DFT results

Crystal, Space group, Theory, Result
CaPtAuAl5, Imm2, r²SCAN, Ca 3d PDOS at E_F (states/eV/Ca atom) 0.19; Pt 5d PDOS at E_F (states/eV/Pt atom) 0.15; Au 5d PDOS at E_F (states/eV/Au atom) 0.061; Al 3p PDOS at E_F (states/eV/Al atom) 0.22
La₈SSn₃Te₄, R3̄m, r2SCAN+rVV10, La 5d PDOS at E_F (states/eV/La atom) 0.48; La 4f PDOS at E_F (states/eV/La atom) 0.077; Sn 5s PDOS at E_F (states/eV/Sn atom) 0.001; Sn 5p PDOS at E_F (states/eV/Sn atom) 0.15; Te 5s PDOS at E_F (states/eV/Te atom) 0.002; Te 5p PDOS at E_F (states/eV/Te atom) 0.059
SbP2, C2/m, r2SCAN+rVV10, Sb 5s PDOS at E_F (states/eV/Sb atom) 0.015; Sb 5p PDOS at E_F (states/eV/Sb atom) 0.064; P 3p PDOS at E_F (states/eV/P atom) 0.092
P₂Ti₃, Pnma, r²SCAN, Ti 3d PDOS at E_F (states/eV/Ti atom) 0.76; P 3p PDOS at E_F (states/eV/P atom) 0.058
CoPdSc₂, Fm3̄m, r²SCAN, Sc 3d PDOS at E_F (states/eV/Sc atom) 0.43; Co 3d PDOS at E_F (states/eV/Co atom) 0.21; Pd 4d PDOS at E_F (states/eV/Pd atom) 0.14
Ba₂MnPd₃Sb₄, P4̄m2, r2SCAN+rVV10, Ba 5d PDOS at E_F (states/eV/Ba atom) 0.26; Mn 3d PDOS at E_F (states/eV/Mn atom) 0.30; Pd 4d PDOS at E_F (states/eV/Pd atom) 0.30; Sb 5s PDOS at E_F (states/eV/Sb atom) 0.034; Sb 5p PDOS at E_F (states/eV/Sb atom) 0.43
LiC12, P6/mmm, r2SCAN+rVV10, C 2p PDOS at E_F (states/eV/C atom) 0.13
Sc6Ir7Al16, Fm-3m, r²SCAN, Sc 3d PDOS at E_F (states/eV/Sc atom) 1.01; Ir 5d PDOS at E_F (states/eV/Ir atom) 0.29; Al 3p PDOS at E_F (states/eV/Al atom) 0.25